DFT results

Task: estimate the LAK on r2SCAN geometries result for an O atom (neighbours Ga at 1.94 Å (which has 5 O), In at 2.08 Å (4 O), In at 2.19 Å (6 O); 3.5 Å from the defect) at an O vacancy (charge 0; the missing O was bonded to 2 In and 2 Ga; nearest metals Ga at 1.7 Å, In at 1.8 Å, In at 2.4 Å, Ga at 2.5 Å and In at 3.3 Å) in InGaZnO$_{4}$ in a low-density amorphous state at 5.53 g/cm³ (remark: such values missed their lab check; a learned potential made the glass).
Answer: electric quadrupole coupling constant C_Q of the O-17 nucleus 4.40 MHz and EFG tensor asymmetry 0.46

Q: What does LAK on r2SCAN geometries give for an O atom (bonded to 3 In and 1 Zn at 2.11 to 2.18 Å) in non-crystalline In–Ga–Zn oxide with [In]:[Ga]:[Zn] = 10:1:1 (quenched sample no. 1, free of defects) (remark: such values missed their lab check; a learned potential made the glass)?
A: The electric quadrupole coupling constant C_Q of the O-17 nucleus is 1.56 MHz.

Task: estimate the r2SCAN meta-GGA result for an O atom (bonded to 1 In and 2 Ga; 2.27 Å from the defect) at an O vacancy holding one H (charge +1; as H on metal; the missing O was bonded to 3 Ga; nearest metals Ga at 2.0 Å, Ga at 2.2 Å, Ga at 2.7 Å, Ga at 3.0 Å and Ga at 3.3 Å) in amorphous indium gallium oxide with an atomic In:Ga ratio of 1:5 (remark: such values missed their lab check; a learned potential made the glass; includes a lasting rearrangement of the glass).
Answer: electric quadrupole coupling constant C_Q of the O-17 nucleus 6.04 MHz and EFG tensor asymmetry 0.53

Task: estimate the LAK on r2SCAN geometries result for an O atom (bonded to 2 In and 1 Ga; 3.92 Å from the defect) at interstitial H (charge +1; as a hydroxyl; nearest metals Zn at 2.2 Å, Ga at 2.4 Å, In at 2.5 Å, In at 2.8 Å and In at 2.9 Å) in non-crystalline In–Ga–Zn oxide with [In]:[Ga]:[Zn] = 5:1:3 (remark: such values missed their lab check; a learned potential made the glass; the sign means little, as η is near 1).
Answer: electric quadrupole coupling constant C_Q of the O-17 nucleus 3.36 MHz